At the DFT-r2SCAN level, Pr3Pd6Sb5 [Pmmn] shows a mean Bader charge (Pr) of 1.60 e, a mean Bader charge (Pd) of -0.60 e and a mean Bader charge (Sb) of -0.23 e.
According to DFT-r2SCAN, Ag₂AuF₈ [C2/m, monoclinic] has a mean Bader charge (Ag) of 1.22 e, a mean Bader charge (Au) of 2.05 e and a mean Bader charge (F) of -0.56 e.
According to DFT-r2SCAN, IrAuZn2 [P4/mmm] has a mean Bader charge (Ir) of -0.65 e, a mean Bader charge (Au) of -0.56 e and a mean Bader charge (Zn) of 0.60 e.
At the DFT-r2SCAN level, strontium hexagallate (SrGa₁₂O₁₉) [P6₃mc, hexagonal] shows a mean Bader charge (Sr) of 1.67 e, a mean Bader charge (Ga) of 1.99 e and a mean Bader charge (O) of -1.34 e.